Simulation summary

## Li5TlIn [R3m], Sn_Tl center, substituted fraction x = 1/4
PBE+D3(BJ) results
remark: doubtful: it includes the strain energy of another functional's geometry
energy of substitution: -0.74 eV

## HgSb2O6 [P-31m], Si_Sb center, substituted fraction x = 1/6
DFT-PBE results
energy of substitution: -1.51 eV

## rock-salt NaF [Fm-3m], Pb substituting for Na, 1 in 16
PET-OMat-S (machine-learned potential) results
energy of substitution: 4.19 eV

## VSnS4 [P2/m], Al_Sn center, substituted fraction x = 1/4
DFT (LDA) results
remark: not the ground state; doubtful: it includes the strain energy of another functional's geometry
energy of substitution: -1.58 eV

## HgIn [R-3m], Sn_In center, +2.4% (0001) epitaxial strain, dopant fraction 1/16
DFT-PBEsol results
energy of substitution: 0.11 eV

## PdAu [R-3m], Zn_Au center, substituted fraction x = 1/16
DFT-PBE results
remark: doubtful: it includes the strain energy of another functional's geometry
energy of substitution: -1.31 eV

## WMoO2S2 [P-6m2], In substituting for Mo, under -1% of biaxial strain in the (0001) plane (on the ordered crystal's own axes), 1 in 4
PET-MAD-S 1.6 (machine-learned potential) results
remark: doubtful: it includes the strain energy of another functional's geometry
energy of substitution: 3.79 eV

## Ga2AlN3 [P3m1], C_N center (next to 4 Ga), +4.5% equibiaxial strain in (0001) ∥ cubic {111}, replacing 1 in every 12
MACE-MPA-0 (machine-learned potential) results
energy of substitution: 2.45 eV

## trigonal tellurium [P3121], I_Te center, +1.2% (0001) epitaxial strain, dopant fraction 1/27
PBE+D3(BJ) results
remark: doubtful
energy of substitution: -0.08 eV

## ordered Ga0.5Al1.5O3 [R3], Sn_Al center (site 3 of 3), substituted fraction x = 1/12
DFT-PBEsol results
remark: doubtful: it includes the strain energy of another functional's geometry
energy of substitution: 7.20 eV

## Bi2Sb4Te9 [P1], As_Te center (site 3 of 9), substituted fraction x = 1/18
r²SCAN+D3(BJ) results
energy of substitution: 0.89 eV

## Ga2NP [P3m1], S substituting for N, 1 in 9
PBEsol+D3(BJ) results
remark: doubtful: it includes the strain energy of another functional's geometry
energy of substitution: -1.09 eV

## VCoSi [F-43m], Sn_Si center, substituted fraction x = 1/8
DFT (LDA) results
remark: doubtful: it includes the strain energy of another functional's geometry
energy of substitution: 1.65 eV

## C14 ScOs2, Hf_Sc center, substituted fraction x = 1/12
MACE-MPA-0 (machine-learned potential) results
energy of substitution: -0.06 eV

## Co2Ni2Si7Ge [Fmm2], Cu_Si center (site 1 of 5), substituted fraction x = 1/14
PET-OMAD-S (machine-learned potential) results
energy of substitution: 0.92 eV

## InAlS3 [R32], Sn substituting for In, 1 in 6
DFT-PBE results
energy of substitution: 0.90 eV

## ordered ZnSe0.5Te0.5 [P3m1], I_Se center (site 2 of 3), substituted fraction x = 1/9
DFT-PBE results
energy of substitution: 1.32 eV

## TaMoCN [R3m], F substituting for C, 1 in 7
DFT-PBEsol results
energy of substitution: -1.58 eV

## BiScO3 [R3c], Mn substituting for Sc, 1 in 6
DFT-PBE results
energy of substitution: 4.96 eV

## Zr2Ta5C7 [C2/m], F_C center (site 3 of 4), substituted fraction x = 1/21
DFT (r2SCAN) results
energy of substitution: -2.49 eV

## Sn2PtSSe5 [P3m1], I_S center, substituted fraction x = 1/4
DFT (LDA) results
remark: doubtful: it includes the strain energy of another functional's geometry
energy of substitution: 0.15 eV

## C15 HfFe2 [Fd-3m], Mo_Fe center, substituted fraction x = 1/16
SevenNet-l3i5 (machine-learned potential) results
energy of substitution: 0.56 eV

## NaLaZr2O6 [Imm2], N_O center (site 2 of 3), substituted fraction x = 1/18
DFT-PBEsol results
energy of substitution: 5.41 eV

## Hf3CN2 [C2/c], F_N center (site 1 of 2), substituted fraction x = 1/12
r²SCAN+D3(BJ)-ATM results
remark: doubtful: it includes the strain energy of another functional's geometry
energy of substitution: 0.72 eV

## Ti4Al2CN [P-3m1], Fe substituting for Al, 1 in 8
DFT-PBE results
remark: doubtful
energy of substitution: 2.12 eV

## ordered Ba0.5Ca0.5Al4 [Cmmm], K_Ba center, substituted fraction x = 1/4
WC results
remark: doubtful: it includes the strain energy of another functional's geometry
energy of substitution: 1.51 eV

## rock salt hafnium mononitride [Fm-3m], Se_N center, substituted fraction x = 1/16
optB88-vdW results
remark: doubtful: it includes the strain energy of another functional's geometry
energy of substitution: 5.37 eV

## In6Ga6TeS2Se9 [P31m], Bi_Se center (site 1 of 4), substituted fraction x = 1/9
PET-OMAD-S+D3(BJ) (machine-learned potential) results
energy of substitution: 2.04 eV

## Cd4Zn2S3Se3 [P3m1], Br_S center (next to 1 Cd and 3 Zn), substituted fraction x = 1/9
DFT (r2SCAN) results
remark: doubtful
energy of substitution: 1.04 eV

## La6In2CO [P4/mmm], Se_O center, substituted fraction x = 1/4
PBE+D3 results
remark: doubtful: it includes the strain energy of another functional's geometry
energy of substitution: 3.51 eV

## 15R-carborundum, B_C center (site 4 of 5), substituted fraction x = 1/20
DFT (LDA) results
energy of substitution: 2.11 eV

## bcc tantalum metal, Mo_Ta center, substituted fraction x = 1/32
DFT-PBEsol results
energy of substitution: -0.35 eV